Simulation summary

Task: estimate the DFT-LDA result for SrRu2GeAs in Fmm2 (I4mm order).
Answer: mean density of states in a window of roughly ±0.4 eV centred on EF 0.489 states/eV per atom

Task: estimate the v2-sregTM result for Ta6HfRu in Pmmm.
Answer: mean density of states in a window of roughly ±0.4 eV centred on EF 1.024 states/eV per atom

Task: estimate the OFR2 result for Nb5B6 in Cmmm (+1% biaxial strain in the (001) plane).
Answer: mean density of states in a window of roughly ±0.4 eV centred on EF 0.292 states/eV per atom

Task: estimate the r2SCAN meta-GGA result for Ta3V7FeAl in P3m1.
Answer: mean density of states in a window of roughly ±0.4 eV centred on EF 0.948 states/eV per atom